HSE06-D3(BJ)//r2SCAN+rVV10 predicts that the reaction O-[C3H9Si]* + HfCl4 → O-HfCl3* + [C3H9Si]Cl at a full inhibitor layer of (dimethylamino)trimethylsilane (bound by SiMe3(NMe2) + H* → SiC3H9* + C2H7N; 0.7 per nm²) on SiOCH model surface of methylated a-SiO2 (2.8 Si-CH3/nm², 1.4 OH/nm²) (simulation cell cross-section 1.45 nm²) (remark: not checked against measurements; one patch of a glass that a learned potential made; the slab may have a lower form) has an apparent activation energy relative to the separated reactants of 0.87 eV, a ΔE‡ (from the adsorbed state) of 1.50 eV, a reaction energy to the adsorbed products, relative to the separated reactants of -0.67 eV and a reaction energy including product desorption, relative to the separated reactants of -0.07 eV.
optB88-vdW//r2SCAN+rVV10 gives the reaction [CHO2]* + HfCl4 → Cl* + [CHO2]HfCl3 at a full inhibitor layer of HCOOH (bound by HCOOH + NH2* → CHO2* + NH3; 4.3 per nm²) on amorphous Si3N4 surface with 4.3 NH2 nm⁻² and 4.3 NH nm⁻² (simulation cell cross-section 1.16 nm²) (remark: not checked against measurements; its edge-sharing tetrahedra may be unusually reactive; one patch of a glass that a learned potential made; the slab has a lower form) an apparent activation energy relative to the separated reactants of 0.43 eV, a ΔE‡ (from the adsorbed state) of 2.00 eV, a reaction energy to the adsorbed products, relative to the separated reactants of -0.80 eV and a reaction energy including product desorption, relative to the separated reactants of 0.24 eV.
r2SCAN+rVV10 predicts that the reaction HfCl4 → HfCl3* + Cl* at a full inhibitor layer of benzenethiol (bound by PhSH → C6H5* + S* + ½ H2; 1.9 per nm²), less one molecule per cell, on bare Ru(0001) surface (simulation cell cross-section 1.57 nm²) (remark: not checked against measurements) has an apparent activation energy relative to the separated reactants of -2.66 eV, a ΔE‡ (from the adsorbed state) of 0.18 eV, a TS energy on the inhibited surface relative to that on the uninhibited surface, each at its best site of 0.16 eV and a reaction energy to the adsorbed products, relative to the separated reactants of -3.02 eV.
r2SCAN+rVV10 gives the reaction MoF6 → MoF6* (between the inhibitors) at a full inhibitor layer of acetylacetone (enol) (bound by Hacac → C5H7O2* + ½ H2; 2.7 per nm²) on bare W(110) surface (simulation cell cross-section 1.48 nm²) (remark: not checked against measurements; the inhibitors move aside, over an unknown barrier; the top may be a constrained point on the way into the layer) an apparent activation energy relative to the separated reactants of -0.64 eV.